| formula | space group | case | theory | remark | result |
|---|---|---|---|---|---|
| Al2Fe2La2C | C2/m | (010) facet, thickness t = 6.3 Å | r2SCAN+rVV10 | - | work function 3.75 eV |
| Ba3P2S8 | P-3m1 | - | r²SCAN | - | V/N 25.9 Å³ per atom |
| calcium monoaluminate | P2_1/m | Sn_Al center (site 1 of 2), substitution level 1/8 | PET-OMat-S+D3(BJ) (machine-learned potential) | - | substitution energy 6.11 eV |
| Cu2AgCo3 | Pm | - | HSE | - | theoretical electronic band gap 0.00 eV |
| Zr10Si7 | P-31m | C_i (q = 0) center, supercell of 34 atoms | GGA-PBEsol | - | DOS within ~0.4 eV of EF 0.594 states/eV per atom |
| zinc molybdenum oxide | P2/c | (110) facet, thickness t = 3.6 Å | DFT-LDA | - | EA 4.74 eV |
| CuGdO3 | Pnma | (100) facet, thickness t = 6.2 Å | HSE | - | maximum local spin moment 6.929 μ_B |
| GaZr2 | P6_3/mmc | (11-20) facet, thickness t = 9.6 Å | r²SCAN | - | surface energy per unit area 1.70 J/m2 |
| Fe2MnSi | Fm-3m | Pt_Fe center, substitution level 1/16 | r²SCAN | doubtful | DOS within ~0.4 eV of EF 0.714 states/eV per atom; DOS spin polarization near EF 85.11 %; cell spin magnetic moment 26.01 μ_B; maximum local spin moment 2.897 μ_B |
| Nb4Ba5LiO15 | R-3m | V_Ba (q = 0) center (site 1 of 3), supercell of 25 atoms | r²SCAN | - | DOS within ~0.4 eV of EF 0.426 states/eV per atom |
| Rh2W | I4_1/amd | - | BEEF-vdW | - | theoretical electronic band gap 0.00 eV |
| Zn3Se2Te | C222 | Fe substituting for Zn (next to 3 Se and 1 Te), 1 in 12 | PET-OMat-S (machine-learned potential) | - | substitution energy 1.50 eV |
| α-strontium metasilicate | C2/c | Ba_Sr center (site 1 of 2), substitution level 1/6 | evGW0@PBEsol | - | theoretical widest band gap in the vicinity of the Fermi level 7.224 eV; theoretical energy of the lowest unoccupied state relative to the highest occupied state 7.224 eV |
| AlB2-type yttrium disilicide | - | (10-11) facet, thickness t = 13.1 Å | r²SCAN | - | DOS within ~0.2 eV of EF 0.501 states/eV per atom |
| HfNa2I6 | R-3 | - | HSE06+D3 | - | theoretical minimum direct band gap 3.203 eV |
| Cu4Ni3 | C2/m | (100) facet, thickness t = 8.2 Å | GGA-PBEsol | - | work function 4.78 eV |
| Rh3TiZr2 | Immm | - | r²SCAN | - | formation energy from the elements -0.89 eV per atom |
| SnIn5Y2 | Pbam | O_i (q = 0) center, 32-atom supercell, referenced to the pure elements | MACE-MPA-0 (machine-learned potential) | - | defect formation energy -2.68 eV |
| NiRh2Ge | Fm-3m | (110) facet, thickness t = 8.3 Å | HSE | doubtful: it includes the strain energy of another functional's geometry | surface energy per unit area 1.04 J/m2 |
| Nb3V5 | Cmmm | (100) surface, 7.8 Å film | GGA-PBEsol | - | DOS within ~0.2 eV of EF 1.124 states/eV per atom |
| Ga3InN2As2 | R3m | (11-20) facet, thickness t = 3.6 Å | HSE12s+SOC | - | theoretical minimum direct band gap 2.379 eV |
| MgBiO3 | R-3 | (11-20) surface, 8.4 Å film | MS0 | - | EA 4.71 eV |
| Al5Co6Nb | Cmmm | V_Co (q = 0) center (next to 6 Al, 6 Co and 2 Nb), 36-atom supercell, referenced to the pure elements | GGA-PBEsol | - | defect formation energy 1.10 eV |
| SnGe4S2Te3 | Cm | V_Te (q = 0) center (site 2 of 3), 30-atom supercell, referenced to the pure elements | MS0 | doubtful: it includes the strain energy of another functional's geometry | defect formation energy 1.40 eV |